At the r2SCAN on HSE06 geometries level, a Hf substitutional on Al paired with a Zr substitutional on Al (Hf_Al–Zr_Al) in α-alumina (R-3c) (charge -1, spin 1/2, about C1 symmetry, nucleus: Al with 6 O at 1.74 to 2.06 Å, 3.33 Å from the atom with the most spin, mean of 2 alike) (remark: the isotropic part lacks core polarization) shows an isotropic ²⁷Al hyperfine coupling a of 19.2 MHz and an axial ²⁷Al hyperfine coupling b (A∥ = a + 2b) of 1.11 MHz.
At the DFT-HSE06 level, a Ga substitutional on Al paired with a Mg substitutional on Al (Ga_Al–Mg_Al) in aluminum nitride (charge 0, spin 1/2, about Cs symmetry, nucleus: Al with 4 N at 1.87 to 1.90 Å, 1.9 Å from the atom with the most spin, mean of 2 alike) (remark: the isotropic part lacks core polarization) shows an isotropic ²⁷Al hyperfine coupling a of -26.0 MHz and an axial ²⁷Al hyperfine coupling b (A∥ = a + 2b) of 1.02 MHz.